Calculated properties

At the DFT (PBE) level, CoRu (P4/mmm) (remark: doubtful) shows a mixing energy relative to Co and Ru in the Fm-3m structure of 107.2 meV atom⁻¹.